First-principles data

LDA (VWN) gives bcc indium (bcc starting configuration) a density of states within about 0.2 eV of the Fermi level of 0.471 states/eV per atom and a mean Fermi velocity of 14.40 10⁵ m/s.
GFN1-xTB (tight binding) predicts that ordered Si0.5Ge0.5 (space group I-4m2) (P = 2 GPa) has a density of states within about 0.2 eV of the Fermi level of 0.432 states/eV per atom, a mean Fermi velocity of 10.36 10⁵ m/s and an enthalpy relative to the wurtzite structure of 343.8 meV/atom.
PBE predicts that the hafnium molybdenum ruthenium silicide Hf2MoRu3Si3 (space group Amm2) has a density of states within about 0.2 eV of the Fermi level of 0.590 states/eV per atom.
vdW-DF-cx gives intermetallic Pt3Cu3Al2 (space group R-3m) a density of states within about 0.2 eV of the Fermi level of 0.313 states/eV per atom.
PBE predicts that CuInO2 (space group P4mm) (at 4 GPa) has a density of states within about 0.2 eV of the Fermi level of 0.303 states/eV per atom and a mean Fermi velocity of 5.543 10⁵ m/s.
LDA gives intermetallic LaNiZn (space group P-62m) a density of states within about 0.2 eV of the Fermi level of 0.719 states/eV per atom.
optB88-vdW gives ordered W0.8Mo0.2N (space group P-6m2) a density of states within about 0.2 eV of the Fermi level of 0.544 states/eV per atom.
PBEsol predicts that ordered Hf0.5Zr0.5N (space group P4/mmm) ((001) in-plane biaxial strain of +3%) has a density of states within about 0.2 eV of the Fermi level of 0.317 states/eV per atom, a mean Fermi velocity of 10.06 10⁵ m/s, an energy relative to the unstrained cell of 40.62 meV/atom and a mean in-plane stress, positive in tension of 16.91 GPa.
PW91 predicts that the palladium germanide Pd2Ge (space group P63/mmc) (remark: doubtful: the k-mesh, or the interpolation on it, may be too coarse) has a density of states within about 0.2 eV of the Fermi level of 0.517 states/eV per atom.
rev-vdW-DF2 gives ordered CdS0.25Se0.75 (space group P2/m) (P = 6 GPa) (remark: doubtful) a density of states within about 0.2 eV of the Fermi level of 0.154 states/eV per atom.
r2SCAN predicts that A7 antimony ((0001) biaxial strain, ε∥ = +2.4%, ε⊥ = 0) (remark: doubtful: the k-mesh, or the interpolation on it, may be too coarse) has a density of states within about 0.2 eV of the Fermi level of 0.049 states/eV per atom.
PBE gives intermetallic Co5PdNi (space group Cm) ((001) biaxial strain, ε∥ = +2%, ε⊥ = 0) a density of states within about 0.2 eV of the Fermi level of 1.189 states/eV per atom, a spin polarisation near the Fermi level of -74.23 %, a largest spin moment on one atom of 1.819 μB and a mean in-plane stress, positive in tension of 8.040 GPa.